AlInSb2 [P3m1], (0001) plane strained biaxially by -0.5% by RPBE -> V/N 34.1 Å3/atom
PtNi3 [Imm2] by PBE -> total magnetic moment per atom 0.59 μB per atom; vs experiment: Ni0.75Pt0.25 (alloy): saturation moment per atom 0.44 μB